DFT results

At the r²SCAN level, TiNbIr<sub>6</sub> (P4/mmm) shows a density of 18.46 g/cm³, a mean distance to the nearest neighbour of 2.734 Å, a lattice constant a of 3.876 Å, a lattice constant c of 7.747 Å and a mean distance from the Ir site to its 12 nearest neighbours of 2.740 Å.
At the DSH level, YScO3 (Pnma) shows a theoretical band gap of 7.77 eV. In experiments on YScO3 (amorphous), the band gap is 6.0 eV (film).
At the r²SCAN level, ZnInSn (P4/nmm) shows a volume of 24.1 Å³/atom.
According to r²SCAN, Hg2Zn4SeTe5 (P3m1) has a lowest optical phonon at the zone centre (negative if imaginary) of 18.08 cm⁻¹.
At the GGA-PBEsol level, MoAl<sub>2</sub> (P4/mmm) shows a theoretical band gap of 0.00 eV. When MoAl2 (phase not stated) is measured, the band gap is 0 eV (metallic, no gap).
According to r²SCAN, Cd3HgSn4Se4 (P3m1) has an elastic constant C44 of 8.95 GPa, a Poisson's ratio (Hill average) of 0.212, a longitudinal speed of sound in a polycrystal of 1.934 km/s, a transverse speed of sound in a polycrystal of 1.169 km/s and an elastic Debye temperature of 125.8 K.
At the MS1 level, Fr<sub>2</sub>KYI<sub>6</sub> (Fm-3m) (remark: doubtful) shows a hole mass (harmonic mean over directions) of 1.472 m_e.
According to r²SCAN0, BeZnGeTe<sub>4</sub> (I-4) has a theoretical band gap of 1.73 eV.
At the LDA level, LaSbO<sub>4</sub> (lanthanum orthoantimonate) (I4<sub>1</sub>/a) shows a theoretical band gap of 2.73 eV.
At the HISS level, ScHf<sub>2</sub>Ir<sub>3</sub> (P4/mmm) shows a theoretical band gap of 0.00 eV.
According to HSE, Hf<sub>4</sub>CoAl (I422) (remark: without LO-TO splitting) has a highest zone-center phonon of 342 cm-1.
At the GGA-PBEsol level, B11 TiAu (P4/nmm) (+1.6% strain applied along the [001] axis) shows a lowest optical phonon at the zone centre (negative if imaginary) of 103.1 cm⁻¹.
According to rVV10, WV<sub>2</sub>S<sub>2</sub>Se<sub>4</sub> (Cm) (lattice fixed to that of WMo<sub>2</sub>S<sub>2</sub>Se<sub>4</sub>) has a lowest optical phonon at the zone centre (negative if imaginary) of 78.49 cm⁻¹.
At the SevenNet-0 (machine-learned potential) level, InAlN2 (R-3m) shows a volume of 10.8 Å³/atom.
At the r²SCAN level, HgHfN<sub>2</sub> (R-3m) (remark: doubtful) shows an electron effective mass of 0.41 m_e.
According to SCAN+rVV10, Al3GaC2O2 (Fmm2) (+1.6% uniaxial strain along [010]) has an energy relative to the unstrained cell of 2.070 meV/atom and a uniaxial stress, positive in tension of 3.686 GPa.